Calculations on the P_{Ge}-v_{Ge} complex in diamond-cubic Ge (at the measured lattice, charge 0, spin 1/2, about Cs symmetry, nucleus: Ge with 4 Ge at 2.44 to 2.49 Å, 5.86 Å from the atom with the most spin, mean of 2 alike) with HSE06 hybrid DFT (remark: probably depends on the cell's size; sensitive to the k-mesh; rough, as it's sensitive to the k-mesh; the isotropic part lacks core polarization) yield an isotropic ⁷³Ge hyperfine coupling a of -10.2 MHz and an axial ⁷³Ge hyperfine coupling b (A∥ = a + 2b) of -2.24 MHz.